First-principles data

According to rev-vdW-DF2, CCCH$_{2}$CH$_{2}$CHO* → CCCH$_{2}$CH$_{2}$CO* + H* on Ir(100) has a stretched C-H bond length in the TS geometry (bond breaking) of 1.39 Å, a modulus of the imaginary harmonic frequency of the transition structure on a rigid slab of 288 cm^-1, a net adsorbate charge at the transition state from Bader analysis of -0.89 e and a ZPE correction to the forward barrier of -0.06 eV.
According to rev-vdW-DF2, the surface reaction CH3C(O)CHCCCH_ads → CH2C(O)CHCCCH_ads + H_ads on single-crystal Rh(100) has a stretched C-H bond length in the TS geometry (bond breaking) of 1.46 Å, a modulus of the imaginary harmonic frequency of the transition structure on a rigid slab of 719 cm^-1, a net adsorbate charge at the transition state from Bader analysis of -0.79 e and a ZPE correction to the forward barrier of -0.14 eV.
At the rev-vdW-DF2 level, the reaction Ru(dmbd)(CO)3* + O* → Ru(CH3C(CH2)C(CH2)CH2)(CO)3* + OH* on Ru(10-15) (dmbd: 2,3-dimethylbutadiene) shows a stretched C-H bond length in the TS geometry (bond breaking) of 1.48 Å, a H-O bond length in the transition state (forming bond) of 1.26 Å, a modulus of the imaginary harmonic frequency of the transition structure on a rigid slab of 1644 cm^-1 and a ZPE correction to the forward barrier of -0.19 eV.